crystal	space group	system	method	remark	result
Si2 Ti1	#63	one F atom captured by the Si monovacancy, symmetry-distinct Si site of lowest energy, 3 F–Ti and 3 F–Si contacts, vacancy creation included, F via conversion of HF to H$_{2}$, elemental Si reservoir	r²SCAN	not checked against measurements	solution energy without ZPE correction 1.49 eV; E$_{sol}$ (with ZPE) 1.43 eV
gaseous TaOI2	-	name: diiodooxotantalum	ωB97M-V without VV10//ωB97X-D3(BJ)	-	total dipole moment 1.93 D
amorphous 4:2:3 indium-gallium-zinc oxide	-	In atom (with a share of the trapped electrons; neighbours O at 2.08, 2.19, 2.20 and 2.34 Å; nearest metal In at 2.81 Å; 2.25 Å from the defect) at an O vacancy (charge 0; the missing O was bonded to 4 In; nearest metals In at 2.2 Å, In at 2.2 Å, In at 2.4 Å, In at 2.4 Å and In at 3.1 Å)	r2SCAN ΔSCF	not checked against measurements; a learned potential made the glass	indium 3d core-level binding energy minus its mean value in the film without defects 0.09 eV
Ti(CH$_{3}$)$_{2}$* + H* → Ti(CH$_{3}$)* + CH$_{4}$* on TiN(100) (N/Ti termination)	-	-	harmonic transition-state theory on r2SCAN+rVV10//rev-vdW-DF2	the same calculation in rev-vdW-DF2 missed its lab check on barriers; only an estimate, as no saddle converged	log10 of the reverse rate coefficient in s⁻¹ per surface site at 300 °C, for unit coverages of the reacting species 12.2
second intermediate minimum on the reaction profile for Si–N scission by OH⁻ in the water-solvated silicon nitride model cluster Si(NH$_{2}$)$_{2}$(OH)-NHSiH$_{3}$	-	3 further explicit waters, etchant at 1 mol/L, associative path; at this point: adduct	B3LYP-D4/C-PCM	-	d(Si–N) for the bond to the leaving group 2.078 Å
free-standing ZrO$_{2}$ slab (parent phase: polar orthorhombic Pca21, orientation: (101), cation layers: 8)	-	P ∥ c, 4 H$_{2}$O(ads) per face and 1 H⁺ transferred (+ face → − face) per 37 Å² cell	one-shot HSE06 on r2SCAN+rVV10 orbitals and geometries	not checked against measurements; some molecules are loosely bound and turn easily; sensitive to the arrangement of H; the k-mesh can miss a band edge	ionization potential of the positively poled surface 6.97 eV; IE of the P⁻ face 5.67 eV; P+ surface electron affinity 1.75 eV; electron affinity χ of the negatively poled surface 0.45 eV; calculated energy band gap (counting any surface states) 5.2 eV
beta-Si$_{3}$N$_{4}$	#176	nitrogen-site oxygen complexed with silicon-site magnesium (ON–MgSi), charge +1, spin 1, on the N site with 3 Si at a mean 1.74 Å, about C1 symmetry, nucleus: Si with 4 N at 1.72 to 1.74 Å, 4.11 Å from the atom with the most spin, mean of 2 alike	DD-PBE0 on HSE06 geometries	the isotropic part lacks core polarization	²⁹Si isotropic hyperfine coupling constant 13.7 MHz; anisotropic ²⁹Si hyperfine constant b (A∥ = a + 2b) 0.12 MHz
amorphous InGaZnO4 (cooled at 3 K/ps)	-	O atom (neighbours Ga at 1.88 Å (which has 5 O), Zn at 1.96 Å (4 O), Zn at 2.02 Å (4 O), In at 2.23 Å (6 O)), defect-free, quenched sample 1	HSE06 ΔSCF on r2SCAN geometries	not checked against measurements; a learned potential made the glass	oxygen 1s core-level binding energy minus its mean value in the film without defects 0.48 eV
reaction Al(hfac)* → Al* + hfac* on Rh(111)	-	hfac: hexafluoroacetylacetonate	r2SCAN+rVV10//rev-vdW-DF2	this method puts whole depositions too far uphill; the slab's lower magnetic state isn't used	reaction energy with each species adsorbed separately 1.25 eV
homogeneous gas-phase protolytic reaction between PtCl2(CO)2 and HCOOH producing Pt(HCOO)Cl(CO)2 and HCl	-	-	r2SCAN-D4//ωB97X-D3(BJ)	the same calculation in ωB97M-V missed its lab check on activation energies	298 K activation enthalpy for the singlet channel measured from the separated-reactant asymptote 25.1 kJ mol⁻¹
bare Mo(110)	-	reaction [C5H13O2Si]* + Mo(PhEt)2 → [C5H13O2Si]Mo(PhEt)* + PhEt (Mo(PhEt)2 = bis(ethylbenzene)molybdenum) at a full inhibitor layer of trimethoxy(propyl)silane (bound by Si(nPr)(OMe)3 → SiC5H13O2* + CH2O* + ½ H2; 2.0 per nm²), 1.54 nm² cell, gas at 10 Pa	transition-state theory on r2SCAN+rVV10	not checked against measurements; from a constrained structure, not a true saddle; with estimated vibrations	common logarithm of the net per-site reaction rate in s⁻¹ at 150 °C, competition from other reactions ignored -11.5; common logarithm of the net per-site reaction rate in s⁻¹ at 250 °C, competition from other reactions ignored -9.7; common logarithm of the net per-site reaction rate in s⁻¹ at 350 °C, competition from other reactions ignored -8.5
gas-phase reaction HfCl3(OiPr) → HfHCl3 + Me2CO	-	-	ωB97M-V//PBE0-D3(BJ)	not checked against measurements	enthalpy of reaction at 298 K 251.2 kJ mol⁻¹; ΔG$_{r}$ at 298 K and 1 bar 203 kJ mol⁻¹; ΔG$_{r}$ at 500 K and 1 bar 168 kJ mol⁻¹; ΔG$_{r}$ at 700 K and 1 bar 134 kJ mol⁻¹